First-principles data

We ran r2SCAN+rVV10 on MoO2Cl2 adsorbed on a full inhibitor layer of butanethiol (bound by BuSH → C4H9S* + ½ H2; 5.0 per nm²) on Mo(110), with half a layer of O in threefold hollows (2×1) (1.82 nm² cell) and found that its shortest distance from the molecule's Mo to an inhibitor's H is 3.08 Å, its height of the precursor's Mo above the undisturbed layer's top heavy atom is 0.6 Å and its net Bader charge of the adsorbed molecule is -0.40 e.